Computed values

substitutional C on the O site plus added F near the a-SiO₂/a-InGaZnO₄ heterointerface (interface model 2) (d_int = 1.9 Å (in a-InGaZnO₄, from interface #1)) was studied in HSE06 (remark: one site in one model; one charge is only metastable; includes a wider rearrangement of the stack; an unsure charge correction; its depth differs with its charge; this method missed its lab check), where its trap energy E_T − E_V for the +5/+3 transition, with respect to the a-InGaZnO₄ valence band equals 3.81 eV.